DFT results

Q: What does r²SCAN give for Mg3Ag (space group P63cm)?
A: The spectral extent of optical hyperbolicity is 0.00 eV and the average interband dielectric loss factor ε″ over the 800–2500 nm band is 37.

Q: What does r²SCAN+rVV10 give for Bi<sub>2</sub>In<sub>3</sub>Sr<sub>2</sub> (space group C2/m, #12)?
A: The bulk modulus K is 36 GPa.